Simulation summary

Hf3Ni2PtZn3 (P-62m); r2SCAN meta-GGA; field gradient's asymmetry (Hf) 0.19
Ca$_3$PtCu$_3$ (C2/m); r2SCAN meta-GGA; field gradient Vzz (Pt) 9.50 ×10²¹ V/m²; field gradient's asymmetry (Pt) 0.84
Mn$_2$RhPd$_9$ (P4/mmm); r²SCAN with spin–orbit coupling; magnetic anisotropy constant 0.31 MJ/m³; magnetic anisotropy energy 0.17 meV per magnetic atom; magnetic anisotropy field 0.95 T; magnetic hardness parameter 0.76; bound on the energy product 134 kJ/m³
trigonal PtTe$_2$(0001) on a cubic BP(111)B substrate; r²SCAN+rVV10 with HSE06 band edges (remark: this method failed a lab check: a barrier's change between two metals on one substrate); electron barrier 1.24 eV; hole barrier 0.70 eV
ScMn$_2$BC (Cmcm); r²SCAN with spin–orbit coupling; orbital moments (spins along a, Sc) -0.001 μB; orbital moments (spins along a, Mn) 0.003 μB; orbital moments (spins along b, Sc) -0.002 μB; orbital moments (spins along b, Mn) 0.010 μB
ordered Hf$_{0.25}$Zr$_{0.75}$O$_2$ (P1), Mn$_{\mathrm{Hf}}$ defect; r²SCAN with HSE06 band edges; zero phonon line (hole capture at charge -2) 3.08 eV
Ruddlesden–Popper Cs2SnI2Cl2 (I4/mmm); HSE06 with spin–orbit coupling; undoped Seebeck coefficient (a, 900 K) 55 μV/K
K$_2$Ni$_2$NpS$_4$ (C2/m); r²SCAN shifted to the HSE06 gap; direct absorption at 589 nm 22 per μm
Y$_2$CoIr (Fm$\bar{3}$m), 193Ir Mössbauer spectroscopy; r2SCAN meta-GGA; quadrupole splitting (Ir) -0.32 mm/s; field gradient Vzz (Ir) -2.08 ×10²¹ V/m²; field gradient's asymmetry (Ir) 0.00
SrIrSi (P213); r2SCAN meta-GGA; field gradient Vzz (Ir) 25.9 ×10²¹ V/m²; field gradient's asymmetry (Ir) 0.00
Rb$_2$Mn$_2$C$_{12}$O$_{12}$·2H$_2$O (P2$_1$/c); r²SCAN with spin–orbit coupling; magnetic anisotropy constant 0.0047 MJ/m³; magnetic anisotropy energy 0.0056 meV per magnetic atom
In$_4$SnTe$_3$ (I4/mcm); r²SCAN+rVV10; field gradient's asymmetry (In) 0.10; field gradient Vzz (Sn) -3.39 ×10²¹ V/m²; field gradient's asymmetry (Sn) 0.00
LaAu$_2$Zn$_4$ (Cmmm); r2SCAN meta-GGA; quadrupole coupling size (Au) 191 MHz; highest NQR line (Au) 95.6 MHz
Rb$_3$TlO$_2$ (Pmmn); r²SCAN+rVV10 shifted to the HSE06 gap; direct absorption at 589 nm 5.1 per μm
CrRh$_2$Ir (P4/mmm), 193Ir Mössbauer spectroscopy; r2SCAN meta-GGA; quadrupole splitting (Ir) -0.83 mm/s; field gradient Vzz (Ir) -5.35 ×10²¹ V/m²; field gradient's asymmetry (Ir) 0.00
LiMnBr$_3$ (P2$_1$/m); r²SCAN+U+rVV10; mean spins with what they induce (Mn) 5 μB
YMoFe (R$\bar{3}$m); r²SCAN with spin–orbit coupling; magnetic anisotropy constant 0.40 MJ/m³; magnetic anisotropy energy 0.14 meV per magnetic atom; magnetic anisotropy field 4.1 T; magnetic hardness parameter 2.86; bound on the energy product 12 kJ/m³
amorphous Ba0.8Zr0.2O1.2 on monolayer WSe2; r2SCAN meta-GGA (remark: a learned potential made the glass; this method failed its lab check); insulator density 5.089 g/cm³; insulator's optical permittivity 3.545
Ba$_3$Te$_2$Se (P$\bar{3}$m1), free holes; HSE06 with spin–orbit coupling; highest power factor over relaxation time (with a coefficient of at least 100 microvolt per K, 300 K) 5.1 ×10¹⁰ W/(m K² s)
Cs$_3$KAg$_2$F$_9$ (P$\bar{3}$m1); r²SCAN shifted to the HSE06 gap; direct absorption at 589 nm 46 per μm
La$_4$Ni$_3$Ir (Pmm2); r2SCAN meta-GGA; field gradient Vzz (Ir) 13.7 ×10²¹ V/m²; field gradient's asymmetry (Ir) 0.16; quadrupole coupling size (Ir) 269 MHz; highest NQR line (Ir) 135 MHz
orthorhombic Cu2GeSe3 (Imm2); r2SCAN meta-GGA; rms displacement at 298 K (Se, a) 0.102 Å; rms displacement at 298 K (Se, b) 0.097 Å; rms displacement at 298 K (Se, c) 0.099 Å
K$_2$ZrGe$_2$O$_7$ (C2/c), Sb$_{\mathrm{Ge}}$ defect, in the growth environment that most promotes this defect; r²SCAN with HSE06 band edges (remark: further charges may be stable); formation energy with Fermi level at valence band top (charge +1) -2.05 eV; formation energy with Fermi level at valence band top (charge 0) 1.69 eV; formation energy with Fermi level at valence band top (charge -1) 5.32 eV
tetragonal MgGeP$_2$(001) deposited on tetragonal MgGeAs$_2$(001), coincidence cell 4; r²SCAN+rVV10; work of separation 1.96 J/m²; interface dipole -0.06 eV